{"compound": "amorphous InGaZnO4", "system": "Ga atom (bonded to 4 O; 3.43 Å from the defect) at an O vacancy holding two H (charge 0; as two H on metals; the missing O was bonded to 1 In, 1 Ga and 1 Zn; nearest metals Ga at 1.8 Å, Zn at 2.2 Å, In at 2.3 Å, Zn at 2.8 Å and Ga at 3.6 Å)", "method": "r2SCAN", "remark": "not checked against measurements; a learned potential made the glass; includes a lasting rearrangement of the glass; with the core hole its sign may differ", "Ga 1s binding energy shift in the initial-state approximation, relative to the Ga mean in the pristine film [eV]": -0.30, "change in the atom's initial-state Ga 1s binding energy on introducing the defect [eV]": 0.17}
{"compound": "Ga2O3 in the amorphous phase", "system": "Ga atom (with a share of the trapped electrons; neighbours O at 1.91, 1.93 and 2.10 Å; nearest metal Ga at 2.48 Å; 3.69 Å from the defect) at interstitial H (charge -1; as a hydroxyl; nearest metals Ga at 2.4 Å, Ga at 2.7 Å, Ga at 3.6 Å, Ga at 3.7 Å and Ga at 3.7 Å)", "method": "r2SCAN", "remark": "not checked against measurements; a learned potential made the glass; metals trap two of the electrons, and in HSE06 such forms are almost never as stable as charge +1; without the cell's charged background, about 0.2 eV higher per unit of positive charge; with the core hole its sign may differ", "Ga 1s binding energy shift in the initial-state approximation, relative to the Ga mean in the pristine film [eV]": -0.22, "change in the atom's initial-state Ga 1s binding energy on introducing the defect [eV]": -0.35}
{"compound": "amorphous In-Ga-Zn-O (In:Ga:Zn = 2:1:1)", "system": "Ga atom (bonded to 4 O; 3.32 Å from the defect) at interstitial H (charge -1; as H on metal; nearest metals In at 1.9 Å, In at 2.0 Å, Ga at 3.2 Å, Ga at 3.3 Å and In at 3.3 Å)", "method": "r2SCAN", "remark": "not checked against measurements; a learned potential made the glass; usually not the lowest form at this charge; without the cell's charged background, about 0.2 eV higher per unit of positive charge; with the core hole its sign may differ", "Ga 1s binding energy shift in the initial-state approximation, relative to the Ga mean in the pristine film [eV]": -0.17, "change in the atom's initial-state Ga 1s binding energy on introducing the defect [eV]": -0.07}
{"compound": "amorphous Ga-Zn-O with Ga:Zn = 5:1", "system": "Ga atom (bonded to 5 O; 3.87 Å from the defect) at interstitial H (charge +1; as a hydroxyl; nearest metals Zn at 2.4 Å, Ga at 2.6 Å, Ga at 2.6 Å, Zn at 2.8 Å and Zn at 2.8 Å)", "method": "r2SCAN", "remark": "not checked against measurements; a learned potential made the glass; without the cell's charged background, about 0.2 eV higher per unit of positive charge; with the core hole its sign may differ", "Ga 1s binding energy shift in the initial-state approximation, relative to the Ga mean in the pristine film [eV]": 0.21, "change in the atom's initial-state Ga 1s binding energy on introducing the defect [eV]": 0.02}
{"compound": "amorphous In-Ga-Zn-O (In:Ga:Zn = 3:2:1)", "system": "Ga atom (bonded to 5 O; 3.68 Å from the defect) at interstitial H (charge -1; as H on metal; nearest metals In at 1.9 Å, In at 1.9 Å, Zn at 2.7 Å, In at 3.2 Å and In at 3.3 Å)", "method": "r2SCAN", "remark": "not checked against measurements; a learned potential made the glass; usually not the lowest form at this charge; without the cell's charged background, about 0.2 eV higher per unit of positive charge; with the core hole its sign may differ", "Ga 1s binding energy shift in the initial-state approximation, relative to the Ga mean in the pristine film [eV]": -0.21, "change in the atom's initial-state Ga 1s binding energy on introducing the defect [eV]": -0.11}
{"compound": "amorphous In-Ga-Zn oxide (In:Ga:Zn = 3:1:2)", "system": "Ga atom (bonded to 4 O; 3.41 Å from the defect) at interstitial H (charge -1; as a hydroxyl; nearest metals In at 2.7 Å, In at 2.8 Å, In at 2.8 Å, Ga at 2.9 Å and Zn at 3.3 Å)", "method": "r2SCAN", "remark": "not checked against measurements; a learned potential made the glass; it may ionize in a larger cell; metals trap two of the electrons, and in HSE06 such forms are almost never as stable as charge +1; without the cell's charged background, about 0.2 eV higher per unit of positive charge; with the core hole its sign may differ", "Ga 1s binding energy shift in the initial-state approximation, relative to the Ga mean in the pristine film [eV]": -0.34, "change in the atom's initial-state Ga 1s binding energy on introducing the defect [eV]": -0.31}
{"compound": "amorphous In-Ga-O with In:Ga = 1:1", "system": "Ga atom (bonded to 5 O; 3.93 Å from the defect) at interstitial H (charge -1; as a hydroxyl; nearest metals Ga at 2.4 Å, In at 2.6 Å, In at 2.7 Å, Ga at 2.8 Å and Ga at 2.9 Å)", "method": "r2SCAN", "remark": "not checked against measurements; a learned potential made the glass; the structure isn't a minimum in HSE06; metals trap two of the electrons, and in HSE06 such forms are almost never as stable as charge +1; includes a lasting rearrangement of the glass; without the cell's charged background, about 0.2 eV higher per unit of positive charge; with the core hole its sign may differ", "Ga 1s binding energy shift in the initial-state approximation, relative to the Ga mean in the pristine film [eV]": -0.62, "change in the atom's initial-state Ga 1s binding energy on introducing the defect [eV]": 0.06}
{"compound": "amorphous In-Ga-O with In:Ga = 1:2", "system": "Ga atom (bonded to 6 O; to 5 O without the defect; 3.55 Å from the defect) at an O vacancy (charge +2; the missing O was bonded to 1 In and 2 Ga; nearest metals In at 1.9 Å, Ga at 2.0 Å, Ga at 2.1 Å, In at 3.3 Å and In at 3.4 Å)", "method": "r2SCAN", "remark": "not checked against measurements; a learned potential made the glass; includes a lasting rearrangement of the glass; without the cell's charged background, about 0.2 eV higher per unit of positive charge; with the core hole its sign may differ", "Ga 1s binding energy shift in the initial-state approximation, relative to the Ga mean in the pristine film [eV]": 0.00, "change in the atom's initial-state Ga 1s binding energy on introducing the defect [eV]": 0.66}
{"compound": "amorphous In-Ga-Zn-O (In:Ga:Zn = 1:1:2)", "system": "Ga atom (bonded to 4 O; 3.60 Å from the defect) at interstitial H (charge -1; as a hydroxyl; nearest metals Ga at 2.4 Å, In at 2.6 Å, Zn at 2.9 Å, Ga at 3.1 Å and Ga at 3.3 Å)", "method": "r2SCAN", "remark": "not checked against measurements; a learned potential made the glass; metals trap two of the electrons, and in HSE06 such forms are almost never as stable as charge +1; includes a lasting rearrangement of the glass; without the cell's charged background, about 0.2 eV higher per unit of positive charge; with the core hole its sign may differ", "Ga 1s binding energy shift in the initial-state approximation, relative to the Ga mean in the pristine film [eV]": 0.46, "change in the atom's initial-state Ga 1s binding energy on introducing the defect [eV]": -0.02}
{"compound": "amorphous In-Ga-Zn oxide (In:Ga:Zn = 1:3:2)", "system": "Ga atom (neighbours O at 1.81, 1.82 and 1.87 Å; H at 1.65 Å; nearest metal Ga at 2.81 Å; 1.65 Å from the defect) at an O vacancy holding one H (charge +1; as H on metal; the missing O was bonded to 3 Ga; nearest metals Ga at 1.7 Å, Ga at 2.0 Å, Ga at 2.2 Å, Ga at 3.5 Å and Ga at 3.5 Å)", "method": "r2SCAN", "remark": "not checked against measurements; a learned potential made the glass; without the cell's charged background, about 0.2 eV higher per unit of positive charge; with the core hole its sign may differ", "Ga 1s binding energy shift in the initial-state approximation, relative to the Ga mean in the pristine film [eV]": 0.37, "change in the atom's initial-state Ga 1s binding energy on introducing the defect [eV]": 0.29}
{"compound": "amorphous In-Ga-Zn-O (In:Ga:Zn = 4:2:3)", "system": "Ga atom (bonded to 5 O; 3.74 Å from the defect) at an O vacancy holding one H (charge -1; as H on metal; the missing O was bonded to 3 In and 1 Zn; nearest metals In at 2.2 Å, In at 2.2 Å, Zn at 2.3 Å, In at 2.3 Å and Ga at 3.2 Å)", "method": "r2SCAN", "remark": "not checked against measurements; a learned potential made the glass; it may ionize in a larger cell; metals trap two of the electrons, and in HSE06 such forms are almost never as stable as charge +1; without the cell's charged background, about 0.2 eV higher per unit of positive charge; with the core hole its sign may differ", "Ga 1s binding energy shift in the initial-state approximation, relative to the Ga mean in the pristine film [eV]": -0.07, "change in the atom's initial-state Ga 1s binding energy on introducing the defect [eV]": 0.13}
{"compound": "amorphous In-Ga-Zn-O (In:Ga:Zn = 2:2:1)", "system": "Ga atom (bonded to 4 O; 3.86 Å from the defect) at interstitial H (charge -1; as a hydroxyl; nearest metals Ga at 2.4 Å, In at 2.6 Å, In at 2.7 Å, In at 3.2 Å and In at 3.2 Å)", "method": "r2SCAN", "remark": "not checked against measurements; a learned potential made the glass; metals trap two of the electrons, and in HSE06 such forms are almost never as stable as charge +1; includes a lasting rearrangement of the glass; without the cell's charged background, about 0.2 eV higher per unit of positive charge; with the core hole its sign may differ", "Ga 1s binding energy shift in the initial-state approximation, relative to the Ga mean in the pristine film [eV]": 0.15, "change in the atom's initial-state Ga 1s binding energy on introducing the defect [eV]": 0.02}